Computed values

DFT-HSE06 run on 4H-SiC/SiO₂ heterostructure formed on the polar faces, added Si atom (bonded to 4 Si at 2.17 to 2.24 Å; 1.1 Å into the 4H-SiC from the interface at the Si face (0001) of 4H-SiC) at Si on C's site (charge 0; 1.1 Å into the 4H-SiC from the interface at the Si face (0001) of 4H-SiC) in a stack (remark: one small model of the interface) finished: q_IAO(Si) in the ground state = -0.32 e
DFT-HSE06 run on SiO2 on Si(001) under 1.5% biaxial tension, Si atom (bonded to 1 O at 1.64 Å and 2 Si at 2.34 to 2.35 Å; 0.0 Å from the defect's centre; 0.8 Å into the Si from the interface) at a Si dangling bond (backed by two Si and one O) (charge 0; spin moment 1 μB; 0.8 Å into the Si from the interface) in a stack (remark: one small model of the interface) finished: q_IAO(Si) in the ground state = 0.54 e
DFT-HSE06 run on Si(001)/SiO₂/HfO₂ stack, Si atom (bonded to 3 O at 1.63 to 1.65 Å and 1 Si at 2.41 Å; 1.4 Å from the defect's centre; 1.4 Å into the amorphous SiO2 from the SiO2/HfO2 interface nearest the channel's upper face) at an O vacancy (charge 0; 2.7 Å into the amorphous SiO2 from the SiO2/HfO2 interface nearest the channel's upper face) in a stack (remark: one small model of the interface) finished: q_IAO(Si) in the ground state = 1.32 e